Computed values

lacunar spinel GaMo4S8 (space group F-43m); rVV10; Mo spin moment 0.16 Bohr magnetons
MoF5 (space group C2/m); BEEF-vdW; Mo spin moment 0.47 Bohr magnetons
delta-MoN (space group P6_3mc); OFR2; Mo spin moment 0.00 Bohr magnetons
monoclinic MoO2 (space group P2_1/c); PBE0; Mo spin moment 0.54 Bohr magnetons
MoBr3 (space group Pmmn); LAK; Mo spin moment 2.13 Bohr magnetons
MoOCl2 (space group C2/m); HSEsol; Mo spin moment 0.59 Bohr magnetons
Mo2N (space group I4_1/amd); RPBE; Mo spin moment 0.00 Bohr magnetons
red bronze KMo3O9; LAK; Mo spin moment 0.00 Bohr magnetons